Computed values

compound, symmetry, functional, hole effective mass (harmonic mean over directions) [m₀], ΔH_mix relative to Ga4NAs2Sb (I-42m) and Ga4NP2Sb (I-42m) [meV atom⁻¹]
Ga8N2As3PSb2, C2, r2SCAN meta-GGA, 0.183, 1.162